Simulation summary

Ti₅Lu (P6/mmm) by GGA-PBE → DOS near EF (about ±0.2 eV) 1.970 states/eV per atom
SnBi₂CaO₆ (R-3), +1.5% biaxial strain parallel to (0001), zero out-of-plane strain by AM05 → theoretical band gap 2.94 eV
Al₂BiLaO₆ (R32), [1-100]–[0001] shear strain: +1.12% by GGA-PBE (remark: doubtful: the cells may differ in a second way, such as a distortion that only some of them made, so their differences needn't come from the stated change) → hole effective mass mh* harmonically averaged over directions 1.522 m_0
Cd4Hg2SSe5 (P3m1) by PET-OMAD-S (machine-learned potential) → cell volume per atom 27.8 Å³/atom